Computed values

A Si vacancy next to interstitial F in 4H-SiC in P63mc, No. 186 (lowest-energy configuration for each charge state) was studied in hybrid DFT (HSE06) (remark: the spin is unsure; not checked against measurements), where its lowest principal value of the elastic dipole (positive if it expands the crystal) (charge 0) equals 9.5 eV, its middle principal value of the elastic dipole (positive if it expands the crystal) (charge 0) equals 9.5 eV and its highest principal value of the elastic dipole (positive if it expands the crystal) (charge 0) equals 13.4 eV.

F at the O position next to La at the Hf position in HfO2 in Pca21, No. 29 (lowest-energy configuration for each charge state) was studied in DFT (r2SCAN) (remark: not checked against measurements), where its lowest principal value of the elastic dipole (positive if it expands the crystal) (charge -2, Fermi level at the valence band top) equals 16.7 eV, its middle principal value of the elastic dipole (positive if it expands the crystal) (charge -2, Fermi level at the valence band top) equals 19.6 eV and its highest principal value of the elastic dipole (positive if it expands the crystal) (charge -2, Fermi level at the valence band top) equals 33.2 eV.